Calculated properties

At the DFT (r2SCAN) level, NiRh4Cu [P4/mmm] shows a L* (CIELAB colour) of 89, a color coordinate a* of 0.00, a color parameter b* of 1 and a chroma C* of 2.

According to DFT (r2SCAN), In5 Mg5 Sn2 [C2/m] has a L* (CIELAB colour) of 93, a color coordinate a* of -1, a color parameter b* of -1 and a chroma C* of 1.

According to DFT (r2SCAN), La1 Lu1 Ni2 Si4 [Amm2] has a L* (CIELAB colour) of 75, a color coordinate a* of 1, a color parameter b* of 2 and a chroma C* of 2.

At the DFT (r2SCAN) level, Au3 La2 Pd1 Sn2 [P3m1] shows a L* (CIELAB colour) of 73, a color coordinate a* of 1, a color parameter b* of 2 and a chroma C* of 3.

According to r²SCAN+rVV10, Pt1 Se6 Ta2 [C2/m] has a L* (CIELAB colour) of 65, a color coordinate a* of 0.00, a color parameter b* of -1 and a chroma C* of 1.

At the r²SCAN+rVV10 level, La6AgSe5 [C2/m] shows a L* (CIELAB colour) of 56, a color coordinate a* of 31, a color parameter b* of -2 and a chroma C* of 31.

At the DFT (r2SCAN) level, Al2 Cu2 Mg1 Pd2 Zr1 [P-4m2] shows a L* (CIELAB colour) of 75, a color coordinate a* of 5, a color parameter b* of 7 and a chroma C* of 8.

At the DFT (r2SCAN) level, Ca1 Ge2 Mn3 [P6$_3$/mmc] shows a L* (CIELAB colour) of 71, a color coordinate a* of -6, a color parameter b* of 4 and a chroma C* of 7.

According to DFT (r2SCAN), Al1 Au1 Mo1 Ti1 [Pmmm] has a L* (CIELAB colour) of 76, a color coordinate a* of 3, a color parameter b* of -2 and a chroma C* of 3.

According to r²SCAN+rVV10, La6Pt2Se3S [C2/m] has a L* (CIELAB colour) of 48, a color coordinate a* of 8, a color parameter b* of -8 and a chroma C* of 11.

According to DFT (r2SCAN), As1 Au4 La1 [F-43m] has a L* (CIELAB colour) of 80, a color coordinate a* of -7, a color parameter b* of 2 and a chroma C* of 7.

At the DFT (r2SCAN) level, Ag8 Cu1 [P-31m] shows a L* (CIELAB colour) of 96, a color coordinate a* of 1, a color parameter b* of 10 and a chroma C* of 10.